DFT results

Q: What does PBEsol give for YOs<sub>2</sub> in Fd-3m, No. 227?
A: The density of states within about 0.4 eV of the Fermi level is 0.982 states/eV per atom.

Task: estimate the HSE06 result for SrLiP in P-6m2.
Answer: volume 22.3 Å³/atom

Task: estimate the r2SCAN result for Ta2RhAuCo2Cd2 in P-4m2 (1 + 1 superlattice) (remark: doubtful: it includes the strain energy of another functional's geometry).
Answer: energy of formation 0.03 eV/atom

Task: estimate the HSEsol result for ZrTiPt2Si4 in C2/m (2 + 2 superlattice).
Answer: volume 15.5 Å³/atom

Task: estimate the PBEsol+DMFT result for CrFe<sub>2</sub>Ru in I-4m2, No. 119.
Answer: largest lasting moment of a d shell in the paramagnet 0.774 μB, largest instantaneous moment of a d shell 2.067 μB and mass enhancement of the quasiparticles 1.846

Q: What does r²SCAN+SOC give for Sc4CuAuZnAl in R-3m (2 + 2 superlattice) (remark: doubtful: it includes the strain energy of another functional's geometry)?
A: The energy of formation is -0.51 eV/atom.

Q: What does TASK give for VSnO<sub>4</sub> in P-42<sub>1</sub>m, No. 113 (2/2 SL)?
A: The largest spin moment on one atom is 1.147 μB.

Task: estimate the MVS result for Ta<sub>2</sub>NbW<sub>3</sub> in R-3m, No. 166.
Answer: density of states within about 0.4 eV of the Fermi level 0.508 states/eV per atom

Q: What does PBEsol give for TiCdMg<sub>2</sub> in P4/mmm, No. 123?
A: The density of states within about 0.4 eV of the Fermi level is 0.903 states/eV per atom and the highest zone-centre vibration of the computed cell is 295.1 cm⁻¹.

Task: estimate the MACE-MPA-0 (machine-learned potential) result for HfTiAg<sub>2</sub> in P2<sub>1</sub>/m, No. 11 (2/2 SL) (remark: doubtful: it relaxed to a cell whose proportions differ from the given one's by over 8%).
Answer: shear modulus (Hill average) 27.06 GPa, Young's modulus (Hill average) 74.73 GPa, Poisson's ratio (Hill average) 0.381, longitudinal speed of sound in a polycrystal 3.804 km/s, transverse speed of sound in a polycrystal 1.668 km/s and elastic Debye temperature 210.6 K

Q: What does MGGAC give for B2SbP in Pmc21?
A: The mean electron mass is 0.28 m_e.

Q: What does r2SCAN give for TaNbAu<sub>8</sub>Ag<sub>2</sub> in P4/mmm, No. 123 (2/2 SL)?
A: The volume is 17.5 Å³/atom.

Task: estimate the vdW-DF-cx result for CaLaTe<sub>2</sub> in P4/mmm, No. 123.
Answer: density of states within about 0.4 eV of the Fermi level 0.404 states/eV per atom

Q: What does PBEsol give for MgZnSi in Pmmn, No. 59 (2/2 SL)?
A: The volume is 18.7 Å³/atom.

Task: estimate the r2SCAN result for Mo<sub>2</sub>AsP in Pmm2, No. 25 (2/2 SL).
Answer: volume 15.3 Å³/atom

Task: estimate the HSE06 result for LaCmBr6 in P-6.
Answer: net moment 0.88 μB/atom

Q: What does optPBE-vdW give for Ti<sub>2</sub>HfTaC<sub>2</sub>N<sub>2</sub> in Cm, No. 8 (1/1 SL)?
A: The density of states within about 0.4 eV of the Fermi level is 0.363 states/eV per atom.

Q: What does r2SCAN give for Ga<sub>2</sub>SnBi<sub>2</sub> in I4/mmm, No. 139?
A: The volume is 26.2 Å³/atom.

Task: estimate the HSE06 result for SrCo2Ga2 in Fddd.
Answer: energy of formation 0.02 eV/atom

Task: estimate the optB88-vdW result for Ag2SnAsSe4 in P1 (remark: doubtful: it includes the strain energy of another functional's geometry).
Answer: energy of formation -0.17 eV/atom

Task: estimate the optB86b-vdW result for Ta4FeP in P4/mcc (remark: doubtful: it includes the strain energy of another functional's geometry).
Answer: energy of formation -0.43 eV/atom

Task: estimate the OFR2 result for CuAl<sub>2</sub>Ru<sub>2</sub> in P2/c, No. 13 (2/2 SL).
Answer: calculated band gap 0.00 eV

Task: estimate the HSE06 result for rock-salt cadmium(II) telluride.
Answer: density of states within about 0.4 eV of the Fermi level 0.344 states/eV per atom

Task: estimate the r²SCAN-L result for NaAgCdSeS in P3m1, No. 156 (2/2 SL).
Answer: energy of formation -0.71 eV/atom